Computed values

Sn2Pb4ZnMgSe4S4 (space group Pm) / PET-OMat-S (machine-learned potential) (remark: doubtful: the cell and its end members may not have kept one structure) / energy of mixing from MgPb2SnSe2S2 and ZnPb2SnSe2S2 in the P21/m structure: 12.25 meV/atom
magnesium germanium diphosphide (space group P-4m2), Sb incorporated on the P sublattice, on 1 of 16 sublattice sites / HSE06 / calculated widest gap near the Fermi level: 0.603 eV / calculated gap between filled and empty levels: 0.603 eV [measured: undoped MgGeP2 (sphalerite, F-43m): band gap 2.0 eV]
molybdenum trichloride oxide (space group C2), N incorporated on the O sublattice, on 1 of 6 sublattice sites / r²SCAN+rVV10 (remark: doubtful: the result may have an error that comes from the set-up or the analysis) / largest spin moment on one atom: 0.473 μB
Hf3Si2 (space group P4/mbm), Lu incorporated on the Hf sublattice (4-fold site), on 1 of 24 sublattice sites / TM / density of states within about 0.4 eV of the Fermi level: 0.672 states/eV per atom
(10-10) IrSc3O surface (space group R-3c), 5.3 Å thick film / r²SCAN+D3(BJ)-ATM / density of states within about 0.2 eV of the Fermi level: 0.716 states/eV per atom
TaWGe2Si2 (space group P4/mmm), neutral Ge-on-W antisite, 24-atom cell, from the pure elements / LDA (remark: doubtful: it includes the strain energy of another functional's geometry) / defect formation energy: 3.8 eV
(010) ZnMg2Te3 surface (space group Cc), 6.7 Å thick film / HSE06 / ionization potential: 6.2 eV
Ni4Pt5Fe4 (space group I4/m) / r2SCAN / energy of formation: -0.2 eV per atom